First-principles data

BaSrZn2N2F2 (space group P4mm, #99), (1+1) SL
functional: GGA-PBE
atomic volume: 15.6 Å³/atom

La2Te2BrCl (space group P21/c, #14), (2+2) SL
functional: GGA-PBE
ρ_calc: 6.033 g/cc
average nearest-neighbor distance ⟨dNN⟩: 3.143 Å
unit-cell edge length a: 9.151 Å
unit-cell parameter b: 9.606 Å
length of lattice vector c: 8.120 Å
angle β between the conventional lattice vectors a and c: 90.01 °

LiBiS2 (space group P4/mmm, #123)
functional: revTPSS
atomic volume: 21.4 Å³/atom

ZnPbHg2S2Te2 (space group P3m1, #156), (1+1) SL
functional: PBE+D3
remark: doubtful: the gap is so narrow that the bands may be inverted
directional harmonic mean hole mass ⟨1/mh*⟩⁻¹: 0.383 m₀

BaSrZr2O6 (space group P4/mmm), 1 + 1 superlattice
functional: GGA-PBE
computed band-gap energy: 3.24 eV

PtSe2, freestanding sheet, parallel-stacked bilayer, Se on top of Pt
functional: r²SCAN+rVV10
CBM depth below vacuum: 4.65 eV

Mo6IrPt (space group Pm-3, #200), (1+1) SL
functional: PET-MAD-S 1.6 (machine-learned potential)
ΘD (elastic): 322.5 K

CsNaS (space group P4/nmm, #129)
functional: HSE
computed band-gap energy: 3.40 eV